r2SCAN run on K3OBr in No. 127, neutral bromine monovacancy (VBr), periodic cell with 30 atoms finished: net spin moment of the cell = 1 μB, largest spin moment on one atom = 0.014 μB
r2SCAN run on CuAu-ordered CuInS2 in P-4m2, W substituting for In, 1 in 8 finished: net spin moment of the cell = 1 μB, largest spin moment on one atom = 0.600 μB
AM05 run on potassium tantalate (KTaO3) in No. 221, tin replacing tantalum (SnTa), 1-in-8 replacement (remark: doubtful) finished: net spin moment of the cell = 0.043 μB, largest spin moment on one atom = 0.003 μB
PBEsol run on wurtzite zinc sulfide in No. 186, antimony replacing zinc (SbZn), Sb doping level: 25% (remark: doubtful) finished: net spin moment of the cell = 0.265 μB, largest spin moment on one atom = 0.053 μB
r2SCAN+D3(BJ) run on titanium trisulfide (TiS3) in No. 11, rhodium replacing sulfur (RhS) (site 2 of 3), 1-in-24 replacement finished: net spin moment of the cell = 1 μB, largest spin moment on one atom = 0.673 μB
r2SCAN run on ilmenite-type zinc metastannate in No. 148, rhenium replacing zinc (ReZn), 1-in-8 replacement finished: net spin moment of the cell = 3 μB
r2SCAN run on orthorhombic perovskite yttrium indium oxide, mercury replacing indium (HgIn), 1-in-8 replacement finished: net spin moment of the cell = 1 μB, largest spin moment on one atom = 0.249 μB
AM05 run on Cd3S2Te in Cm, Mn substituting for Cd (next to 3 S and 1 Te), 1 in 15 finished: net spin moment of the cell = 5 μB, largest spin moment on one atom = 4.379 μB
r2SCAN run on GaSc5N6 in No. 47, carbon replacing nitrogen (CN) (site 2 of 4), 1-in-24 replacement (remark: doubtful) finished: net spin moment of the cell = 0.435 μB, largest spin moment on one atom = 0.144 μB
optB88-vdW run on ordered Sn0.5Ge0.5Se0.5Te0.5 in No. 160, neutral tellurium on the tin site (TeSn), periodic cell with 28 atoms (remark: doubtful: the moment doesn't fit the electron count, so bands are partly filled on this k-mesh) finished: net spin moment of the cell = 0.514 μB, largest spin moment on one atom = 0.195 μB
r2SCAN run on SnAuLaCa in No. 216, antimony replacing tin (SbSn), 1-in-8 replacement (remark: doubtful: the moment doesn't fit the electron count, so bands are partly filled on this k-mesh) finished: net spin moment of the cell = 1.199 μB, largest spin moment on one atom = 0.053 μB
PBEsol run on CuGaCl2I2 in P1, Se substituting for Cl (site 1 of 2), 1 in 12 finished: net spin moment of the cell = 1 μB, largest spin moment on one atom = 0.279 μB
r2SCAN run on PdTiSi in No. 62, manganese replacing titanium (MnTi), Mn doping level: 25% (remark: doubtful: the moment doesn't fit the electron count, so bands are partly filled on this k-mesh) finished: net spin moment of the cell = 3.517 μB, largest spin moment on one atom = 3.913 μB
r2SCAN run on stannite copper zinc germanium sulfide, tungsten replacing germanium (WGe), 1-in-4 replacement finished: net spin moment of the cell = 2 μB
rev-vdW-DF2 run on Te4O9 in No. 148, copper replacing tellurium (CuTe) (6-fold site), 1-in-8 replacement (remark: doubtful: the moment doesn't fit the electron count, so bands are partly filled on this k-mesh) finished: net spin moment of the cell = 0.584 μB, largest spin moment on one atom = 0.046 μB
AM05+U run on FeSrO6I in No. 149, neutral iodine self-interstitial (I_i), periodic cell with 27 atoms (remark: not the ground state) finished: net spin moment of the cell = 14 μB, largest spin moment on one atom = 4.260 μB